Computed values

Compound; Space group; Case; Method; P-Ga bond length (3 nearest Ga atoms) [angstrom]; Harmonic phosphorus–gallium stretch constant for the 3 closest gallium atoms [eV/Å²]; Distance between P and its nearest In neighbour [angstrom]; k_stretch(P–In) for the nearest In [eV/Å²]; Distance between P and its nearest Zn neighbour [angstrom]; k_stretch(P–Zn) for the nearest Zn [eV/Å²]
ZnInGaO4; R3m; P on O's site, ordered model, (3 Ga + 1 Zn)-coordinated O site, charge -1; DFT-r2SCAN; 2.20; 12.1; 2.48; 7.8; 2.91; -0.2